Within HSE06 hybrid DFT, Zn$_{2}$Be$_{2}$SeS$_{3}$ (Cm) (remark: doubtful: it includes the strain energy of another functional's geometry) is found to have an energy of mixing from BeZnSe2 and BeZnS2 in the Cm structure of 4.526 meV/atom. Be2Zn2Se3S (Cm) was studied in r2SCAN+D3(BJ)-ATM (remark: doubtful: it includes the strain energy of another functional's geometry), where its energy of mixing from BeZnSe2 and BeZnS2 in the Cm structure equals 13.45 meV/atom.